Computed values

We ran DD-RSH-CAM on P on Ti's site in rutile TiO2 [P42/mnm] (remark: a further charge may be stable; this method missed its lab check) and found that its q_max (stable charge states) is 1 e and its lowest stable defect charge state is 0.00 e.
We ran r2SCAN+rVV10 with HSE06 band edges on Al in an interstitial position in 2H-MoTe₂ (remark: a lower state may be missing; a further charge may be stable; a charge may not be stable) and found that its q_max (stable charge states) is 2 e.
We ran hybrid DFT (HSE06) on substitutional Be on the In site in indium aluminum nitride InAl₇N₈ [Cm, monoclinic] (alloy with ordered site occupancies) (remark: a further charge may be stable; not checked against measurements) and found that its q_max (stable charge states) is 0.00 e and its lowest stable defect charge state is -1 e.
We ran r2SCAN with HSE06 band edges on substitutional Pt on the C site in 4H-SiC (site 2a, first coordination shell 4 × Si, average site–Si distance 1.89 Å) and found that its q_max (stable charge states) is 2 e and its lowest stable defect charge state is 0.00 e.
When Si on Te's site in α-GeTe [R3m] is calculated with hybrid DFT (HSE06) (remark: a further charge may be stable; this method missed its lab check), the q_max (stable charge states) is 0.00 e and the lowest stable defect charge state is -2 e.
We ran r2SCAN with HSE06 band edges on C in an interstitial position in monoclinic ZrO₂ [P2₁/c, monoclinic] (remark: a further charge may be stable; a lower state may be missing) and found that its q_max (stable charge states) is 4 e and its lowest stable defect charge state is 0.00 e.
We ran DD-RSH-CAM on interstitial Li in hexagonal La2O3 [P-3m1] (remark: a lower state may be missing; the carriers may be the host's own; a further charge may be stable; this method missed its lab check) and found that its q_max (stable charge states) is 1 e and its lowest stable defect charge state is 0.00 e.
When Ta in an interstitial position in tungsten oxide WO₃ [P2₁/c, monoclinic] is calculated with r2SCAN with HSE06 band edges (remark: a lower state may be missing; a further charge may be stable), the q_max (stable charge states) is 5 e and the lowest stable defect charge state is 4 e.
When Ru in an interstitial position in cuprite Cu₂O is calculated with hybrid DFT (HSE06) (remark: a lower state may be missing; the guest may have taken a host atom's site; a further charge may be stable; this method missed its lab check), the q_max (stable charge states) is 1 e and the lowest stable defect charge state is 0.00 e.
When substitutional P on the Si site in sinoite (Si₂ON₂) is calculated with DD-RSH-CAM (remark: this method missed its lab check), the q_max (stable charge states) is 1 e and the lowest stable defect charge state is -1 e.
We ran hybrid DFT (HSE06) on substitutional Cl on the S site in zinc-blende CdS [F4̄3m, cubic] (remark: this method missed its lab check) and found that its q_max (stable charge states) is 1 e and its lowest stable defect charge state is 0.00 e.
When substitutional Cu on the As site in monoclinic As₂Se₃ (occupying 4e with 3 Se neighbours at an average 2.43 Å) is calculated with hybrid DFT (HSE06) (remark: a further charge may be stable; this method missed its lab check), the q_max (stable charge states) is 2 e and the lowest stable defect charge state is -2 e.